Compound, Symmetry, Case, Theory, E_surf [J/m2]
Li4RhH4, No. 87, (001) face, GGA-PBEsol, 0.72
L21 Ru2VGa, -, (111) face, r2SCAN+rVV10, 3.52
PaAs, Fm-3m, (100) surface, r²SCAN, 1.11
Ac4Ti3O12, No. 148, (0001) face, r²SCAN, 0.92